{"compound": "orthorhombic Sc6NiGa5", "space_group": "Cmmm, No. 65", "method": "r²SCAN", "mean Bader basin volume (Sc) [Å³]": 11.9, "mean Bader basin volume (Ni) [Å³]": 22.0, "mean Bader basin volume (Ga) [Å³]": 24.9}
{"compound": "Na2PbV2O7", "space_group": "R32", "method": "r²SCAN", "mean Bader basin volume (Na) [Å³]": 9.8, "mean Bader basin volume (Pb) [Å³]": 23.0, "mean Bader basin volume (V) [Å³]": 7.9, "mean Bader basin volume (O) [Å³]": 19.3}
{"compound": "V6NiGa", "space_group": "Pm-3", "method": "r²SCAN", "mean Bader basin volume (V) [Å³]": 11.8, "mean Bader basin volume (Ni) [Å³]": 15.9, "mean Bader basin volume (Ga) [Å³]": 16.8}
{"compound": "monoclinic C7H8ClNO3S", "space_group": "Cc, No. 9", "method": "r²SCAN+rVV10", "mean Bader basin volume (C) [Å³]": 10.2, "mean Bader basin volume (H) [Å³]": 5.0, "mean Bader basin volume (O) [Å³]": 15.9, "mean Bader basin volume (N) [Å³]": 12.2, "mean Bader basin volume (S) [Å³]": 4.8, "mean Bader basin volume (Cl) [Å³]": 30.4}